Computed values

formula; case; functional; remark; result
amorphous indium gallium oxide with an atomic In:Ga ratio of 1:1; "O atom (neighbours Ga at 1.95 Å (which has 5 O), In at 2.03 Å (3 O), In at 2.17 Å (5 O); 2.75 Å from the defect) at an O vacancy (charge +1; the missing O was bonded to 1 In and 2 Ga; nearest metals In at 1.5 Å, Ga at 1.8 Å, Ga at 3.5 Å, Ga at 3.5 Å and In at 3.5 Å)"; HSE06 on r²SCAN geometries; "a learned potential made the glass; this form is never the stable one in HSE06"; "integrated s spin density within the atom's PAW sphere 0.004 electrons; p contribution to the atom's net spin in its projector augmented-wave (PAW) sphere 0.051 electrons"
amorphous In-Ga-Zn-O (In:Ga:Zn = 1:3:6); "Zn atom (neighbours O at 1.92, 1.96 and 1.96 Å; nearest metal Zn at 3.02 Å; 1.78 Å from the defect) at an O vacancy (charge +1; the missing O was bonded to 1 Ga and 3 Zn; nearest metals Zn at 1.8 Å, Ga at 1.8 Å, Zn at 2.4 Å, Zn at 2.7 Å and Zn at 3.3 Å)"; HSE06 on r²SCAN geometries; "a learned potential made the glass; this form is never the stable one in HSE06"; "integrated s spin density within the atom's PAW sphere 0.020 electrons; p contribution to the atom's net spin in its projector augmented-wave (PAW) sphere 0.029 electrons; d-orbital spin population in the atom's PAW sphere 0.010 electrons"
amorphous In-Ga-Zn-O (In:Ga:Zn = 1:2:1); "Zn atom (neighbours O at 1.88, 1.92 and 2.00 Å; nearest metal Ga at 3.10 Å; 2.35 Å from the defect) at an O vacancy (charge +1; the missing O was bonded to 1 In, 1 Ga and 1 Zn; nearest metals Ga at 1.9 Å, Zn at 2.3 Å, In at 2.5 Å, Ga at 3.2 Å and Zn at 3.2 Å)"; LAK on r²SCAN geometries; "a learned potential made the glass; this form is never the stable one in HSE06"; "integrated s spin density within the atom's PAW sphere 0.001 electrons; p contribution to the atom's net spin in its projector augmented-wave (PAW) sphere 0.002 electrons; d-orbital spin population in the atom's PAW sphere 0.007 electrons"
amorphous gallium zinc oxide with an atomic Ga:Zn ratio of 1:2; "O atom (neighbours Ga at 1.86 Å (which has 4 O), Zn at 1.99 Å (4 O), Zn at 2.08 Å (4 O), Zn at 2.15 Å (3 O); 3.47 Å from the defect) at an O vacancy (charge +1; the missing O was bonded to 4 Zn; nearest metals Zn at 1.8 Å, Zn at 2.4 Å, Zn at 2.5 Å, Zn at 2.5 Å and Ga at 3.2 Å)"; LAK on r²SCAN geometries; "a learned potential made the glass; this form is never the stable one in HSE06"; "integrated s spin density within the atom's PAW sphere 0.007 electrons; p contribution to the atom's net spin in its projector augmented-wave (PAW) sphere 0.033 electrons"
amorphous InGaZnO4; "O atom (neighbours Ga at 1.85 Å (which has 3 O), Ga at 1.90 Å (4 O), In at 2.19 Å (5 O); 3.07 Å from the defect) at an O vacancy (charge +1; the missing O was bonded to 1 In, 1 Ga and 2 Zn; nearest metals Ga at 1.9 Å, Zn at 2.2 Å, Zn at 2.3 Å, In at 2.5 Å and Zn at 3.3 Å)"; DFT-r2SCAN; "a learned potential made the glass; it may ionize in a larger cell; this form is never the stable one in HSE06"; "integrated s spin density within the atom's PAW sphere 0.007 electrons; p contribution to the atom's net spin in its projector augmented-wave (PAW) sphere 0.035 electrons"
amorphous In-Ga oxide (In:Ga = 1:5); "O atom (neighbours Ga at 1.83 Å (which has 4 O), Ga at 1.88 Å (4 O), In at 2.09 Å (4 O); 2.98 Å from the defect) at an O vacancy (charge +1; the missing O was bonded to 1 In and 2 Ga; nearest metals Ga at 1.8 Å, In at 2.0 Å, Ga at 2.5 Å, Ga at 3.4 Å and Ga at 3.5 Å)"; HSE06 on r²SCAN geometries; a learned potential made the glass; "integrated s spin density within the atom's PAW sphere 0.009 electrons; p contribution to the atom's net spin in its projector augmented-wave (PAW) sphere 0.055 electrons"
amorphous In-Ga-Zn-O (In:Ga:Zn = 1:4:1); "In atom (neighbours O at 2.04, 2.11, 2.15, 2.18 and 2.22 Å; nearest metal Ga at 2.94 Å; 4.61 Å from the defect) at an O vacancy (charge +1; the missing O was bonded to 1 In and 2 Ga; nearest metals Ga at 1.7 Å, In at 2.2 Å, Ga at 2.7 Å, In at 3.4 Å and Ga at 3.4 Å)"; DFT-r2SCAN; "a learned potential made the glass; this form is never the stable one in HSE06"; "integrated s spin density within the atom's PAW sphere 0.008 electrons; p contribution to the atom's net spin in its projector augmented-wave (PAW) sphere 0.005 electrons; d-orbital spin population in the atom's PAW sphere 0.002 electrons"
amorphous gallium zinc oxide with an atomic Ga:Zn ratio of 1:1; "Ga atom (neighbours O at 1.86, 1.91 and 2.07 Å; nearest metal Zn at 3.17 Å; 1.57 Å from the defect) with the most spin in its sphere at an O vacancy (charge +1; the missing O was bonded to 2 Ga and 1 Zn; nearest metals Ga at 1.6 Å, Zn at 2.6 Å, Ga at 2.7 Å, Ga at 3.1 Å and Zn at 3.2 Å)"; HSE06 on r²SCAN geometries; "a learned potential made the glass; this form is never the stable one in HSE06"; "integrated s spin density within the atom's PAW sphere 0.221 electrons; p contribution to the atom's net spin in its projector augmented-wave (PAW) sphere 0.118 electrons; d-orbital spin population in the atom's PAW sphere 0.003 electrons"
amorphous In-Ga-Zn-O (In:Ga:Zn = 2:1:1); "In atom (neighbours O at 2.07, 2.11, 2.12, 2.18 and 2.19 Å; nearest metal In at 3.08 Å; 4.95 Å from the defect) at an O vacancy (charge +1; the missing O was bonded to 2 In and 2 Zn; nearest metals Zn at 2.2 Å, In at 2.2 Å, In at 2.3 Å, Zn at 2.5 Å and Zn at 3.5 Å)"; LAK on r²SCAN geometries; "a learned potential made the glass; it may ionize in a larger cell; this form is never the stable one in HSE06"; "integrated s spin density within the atom's PAW sphere 0.003 electrons; p contribution to the atom's net spin in its projector augmented-wave (PAW) sphere 0.001 electrons; d-orbital spin population in the atom's PAW sphere 0.000 electrons"
amorphous In-Zn oxide (In:Zn = 5:1); "In atom (neighbours O at 2.15, 2.16, 2.18, 2.20, 2.22 and 2.27 Å; nearest metal In at 3.04 Å; 5.94 Å from the defect) at an O vacancy holding one H (charge 0; as H on metal; the missing O was bonded to 3 In and 1 Zn; nearest metals Zn at 2.1 Å, In at 2.1 Å, In at 2.2 Å, In at 2.4 Å and In at 3.4 Å)"; HSE06 on r²SCAN geometries; "a learned potential made the glass; it may ionize in a larger cell; this form is never the stable one in HSE06"; "integrated s spin density within the atom's PAW sphere 0.002 electrons; p contribution to the atom's net spin in its projector augmented-wave (PAW) sphere 0.000 electrons; d-orbital spin population in the atom's PAW sphere 0.000 electrons"
amorphous In-Ga-Zn-O (In:Ga:Zn = 10:1:1); "O atom (neighbours Ga at 1.81 Å (which has 3 O), In at 2.11 Å (6 O), In at 2.15 Å (6 O); 3.21 Å from the defect) at an O vacancy (charge +1; the missing O was bonded to 2 In and 1 Ga; nearest metals Ga at 2.0 Å, In at 2.3 Å, In at 2.7 Å, Zn at 3.6 Å and Ga at 3.8 Å)"; HSE06 on r²SCAN geometries; "a learned potential made the glass; this form is never the stable one in HSE06"; "integrated s spin density within the atom's PAW sphere 0.007 electrons; p contribution to the atom's net spin in its projector augmented-wave (PAW) sphere 0.059 electrons"
amorphous indium gallium oxide with an atomic In:Ga ratio of 1:2; "In atom (neighbours O at 2.02, 2.08, 2.15, 2.16 and 2.24 Å; nearest metal Ga at 3.35 Å; 3.83 Å from the defect) at an O vacancy (charge +1; the missing O was bonded to 1 In and 2 Ga; nearest metals Ga at 1.5 Å, Ga at 2.1 Å, In at 2.2 Å, Ga at 3.4 Å and Ga at 3.4 Å)"; LAK on r²SCAN geometries; "a learned potential made the glass; this form is never the stable one in HSE06"; "integrated s spin density within the atom's PAW sphere -0.001 electrons; p contribution to the atom's net spin in its projector augmented-wave (PAW) sphere -0.001 electrons; d-orbital spin population in the atom's PAW sphere 0.000 electrons"
amorphous Ga2O3; "Ga atom (neighbours O at 1.82, 1.92, 1.94 and 1.95 Å; H at 1.77 Å; nearest metal Ga at 3.10 Å; 1.77 Å from the defect) at interstitial H (charge 0; as H on metal; nearest metals Ga at 1.8 Å, Ga at 2.3 Å, Ga at 2.7 Å, Ga at 3.0 Å and Ga at 3.0 Å)"; HSE06 on r²SCAN geometries; "a learned potential made the glass; this form is never the stable one in HSE06"; "integrated s spin density within the atom's PAW sphere -0.005 electrons; p contribution to the atom's net spin in its projector augmented-wave (PAW) sphere 0.004 electrons; d-orbital spin population in the atom's PAW sphere 0.020 electrons"
amorphous In-Ga-Zn-O (In:Ga:Zn = 4:1:1); "In atom (neighbours O at 2.07, 2.12, 2.21, 2.21, 2.25 and 2.37 Å; nearest metal Ga at 3.08 Å; 3.73 Å from the defect) at an O vacancy holding one H (charge 0; as H on metal; the missing O was bonded to 2 In, 1 Ga and 1 Zn; nearest metals Zn at 2.0 Å, In at 2.3 Å, In at 2.3 Å, Ga at 2.3 Å and Ga at 3.3 Å)"; LAK on r²SCAN geometries; "a learned potential made the glass; it may ionize in a larger cell; this form is never the stable one in HSE06"; "integrated s spin density within the atom's PAW sphere 0.002 electrons; p contribution to the atom's net spin in its projector augmented-wave (PAW) sphere 0.000 electrons; d-orbital spin population in the atom's PAW sphere 0.000 electrons"
amorphous In-Ga-Zn-O (In:Ga:Zn = 1:1:2); "Zn atom (neighbours O at 1.89, 1.95 and 1.96 Å; nearest metal Ga at 2.77 Å; 1.9 Å from the defect) at an O vacancy (charge +1; the missing O was bonded to 1 In, 1 Ga and 2 Zn; nearest metals Ga at 1.9 Å, Zn at 1.9 Å, In at 2.1 Å, Zn at 2.4 Å and In at 3.3 Å)"; HSE06 on r²SCAN geometries; "a learned potential made the glass; it may ionize in a larger cell; this form is never the stable one in HSE06"; "integrated s spin density within the atom's PAW sphere 0.012 electrons; p contribution to the atom's net spin in its projector augmented-wave (PAW) sphere 0.024 electrons; d-orbital spin population in the atom's PAW sphere 0.016 electrons"
amorphous gallium zinc oxide with an atomic Ga:Zn ratio of 5:1; "Ga atom (neighbours O at 1.81, 1.83 and 1.86 Å; nearest metal Ga at 2.76 Å; 1.86 Å from the defect) at an O vacancy (charge +1; the missing O was bonded to 3 Ga; nearest metals Ga at 1.5 Å, Ga at 1.9 Å, Ga at 2.2 Å, Ga at 3.2 Å and Ga at 3.6 Å)"; DFT-r2SCAN; "a learned potential made the glass; this form is never the stable one in HSE06"; "integrated s spin density within the atom's PAW sphere 0.050 electrons; p contribution to the atom's net spin in its projector augmented-wave (PAW) sphere 0.077 electrons; d-orbital spin population in the atom's PAW sphere 0.017 electrons"